First-principles data

compound	system	method	shortest Si-Rh distance from the solute [Å]	shortest Si-Al distance from the solute [Å]	Voronoi volume of the Si solute [Å³]
Si_Al at the Σ5 (310)[001] STGB of CsCl-type RhAl	ground-state solute position, one solute per 0.84 nm² of boundary	r²SCAN	2.42	2.59	13.5